{"formula": "Cr3C2", "sg": "Cmcm", "case": "Co substituting for Cr (site 1 of 2), 1 in 18", "xc": "hybrid DFT (HSE06)", "DOS within ~0.4 eV of EF [states/eV per atom]": 0.450}
{"formula": "ZnGePAs", "sg": "Cc", "case": "Se substituting for P, 1 in 8", "xc": "DFT (r2SCAN)", "remark": "doubtful", "substitutional energy [eV]": 0.59}
{"formula": "Pd2AsSe", "sg": "P21/c", "case": "neutral Se self-interstitial (Se_i), 32-atom simulation cell", "xc": "DFT (r2SCAN)", "DOS within ~0.4 eV of EF [states/eV per atom]": 0.440}
{"formula": "A15 Nb3Te", "xc": "HISS", "DOS within ~0.4 eV of EF [states/eV per atom]": 0.387}
{"formula": "Ru5PtAg4Cu4", "sg": "P-1", "xc": "DFT (r2SCAN)", "ΔEf [eV/atom]": 0.24}
{"formula": "LaCuO3", "sg": "R-3c", "case": "Bi substitutional on Cu (Bi_Cu), 1/8 substitution", "xc": "optB88-vdW", "DOS within ~0.4 eV of EF [states/eV per atom]": 0.257}
{"formula": "Mg3Y3Cu2Ga(10-10) slab", "sg": "P-62m", "case": "slab thickness = 19.3 Å", "xc": "HISS", "DOS within ~0.2 eV of EF [states/eV per atom]": 0.492}
{"formula": "PtTe2", "sg": "P-3m1", "case": "Ta substitutional on Pt (Ta_Pt), 1/9 substitution", "xc": "DFT-PBEsol", "substitutional energy [eV]": 1.44}
{"formula": "Ti2IrRh(0 0 1) slab", "sg": "Cmcm", "case": "slab thickness = 4.3 Å", "xc": "DFT-PBEsol", "DOS within ~0.2 eV of EF [states/eV per atom]": 0.960}
{"formula": "Ba3Au2Zn2P4", "sg": "P-3m1", "case": "Al substitutional on Zn (Al_Zn), 1/8 substitution", "xc": "DFT-PBEsol", "substitutional energy [eV]": -0.13}
{"formula": "Hf5IrGa2", "sg": "Fmmm", "case": "neutral Ga-site vacancy (V_Ga), 32-atom simulation cell", "xc": "DFT (r2SCAN)", "DOS within ~0.4 eV of EF [states/eV per atom]": 0.941}
{"formula": "Zn2SiGeP4", "sg": "Pm", "xc": "DFT-PBEsol", "calculated VBM–CBM gap [eV]": 0.00}
{"formula": "WO2(1 1 0) slab", "sg": "Fm-3m", "case": "slab thickness = 3.5 Å", "xc": "OFR2", "DOS within ~0.2 eV of EF [states/eV per atom]": 0.759}
{"formula": "Ba2SrCl6(1 1 0) slab", "sg": "Immm", "case": "slab thickness = 8.2 Å", "xc": "HISS", "ionisation energy [eV]": 8.56}
{"formula": "CdHgSeTe", "sg": "P3m1", "case": "Cl substitutional on Se (Cl_Se) (site 1 of 3), 1/9 substitution", "xc": "PBE0-1/3", "remark": "doubtful", "net spin magnetization integrated over the cell [μB]": 0.000, "largest local magnetic moment (spin contribution) [μB]": 0.000}
{"formula": "Cu2GeTe3(0 1 0) slab", "sg": "Imm2", "case": "slab thickness = 12.6 Å", "xc": "DFT-PBEsol", "work function φ [eV]": 4.60}
{"formula": "MnGa2S3Te", "sg": "P1", "case": "Zn substitutional on Ga (Zn_Ga) (site 1 of 2), 1/10 substitution", "xc": "DFT (r2SCAN)", "substitutional energy [eV]": 0.80}
{"formula": "Nb3Cr3C", "sg": "Fd-3m", "case": "W substitutional on Nb (W_Nb), 1/12 substitution", "xc": "PET-OMat-S (machine-learned potential)", "substitutional energy [eV]": 0.30}
{"formula": "TaTi3Cu3", "sg": "P6mm", "xc": "DFT-PBEsol", "calculated VBM–CBM gap [eV]": 0.00}
{"formula": "FeCo4Ni4", "sg": "I4/mmm", "xc": "r²SCAN+rVV10", "DOS within ~0.2 eV of EF [states/eV per atom]": 0.967, "spin polarization near EF [%]": -72.02, "largest local magnetic moment (spin contribution) [μB]": 2.997}
{"formula": "RhAu4", "sg": "I4/m", "case": "(101) surface, 10.2 Å film", "xc": "hybrid DFT (HSE06)", "remark": "doubtful", "DOS within ~0.2 eV of EF [states/eV per atom]": 0.393}
{"formula": "Mg2Nb2O7", "sg": "P-1", "case": "neutral Nb self-interstitial (Nb_i), 44-atom simulation cell", "xc": "DFT-PBEsol", "net spin magnetization integrated over the cell [μB]": 1, "largest local magnetic moment (spin contribution) [μB]": 0.248}
{"formula": "Pt2PdAl", "sg": "P4/mbm", "case": "neutral Pd-site vacancy (V_Pd), 32-atom simulation cell", "xc": "hybrid DFT (HSE06)", "DOS within ~0.4 eV of EF [states/eV per atom]": 0.423}
{"formula": "Bi2Sb4S4Te5", "case": "Ge substitutional on Bi (Ge_Bi) (next to 2 S and 4 Te) in a sheet, 1/4 substitution", "xc": "hybrid DFT (HSE06)", "calculated widest DOS gap near the Fermi level EF [eV]": 0.778, "calculated E_LUMO − E_HOMO [eV]": 0.231, "largest local magnetic moment (spin contribution) [μB]": 0.150}